Calculated properties

methylated amorphous SiO2 with 2.8 Si-CH3/nm² and 1.4 OH/nm² (model of SiOCH), methylsilane adsorbed, 1.45 nm² supercell | ωB97M-V//r²SCAN+rVV10 (remark: not checked against measurements; one patch of a glass that a learned potential made; the slab may have a lower form) | non-dissociative adsorption energy (negative if bound) -0.44 eV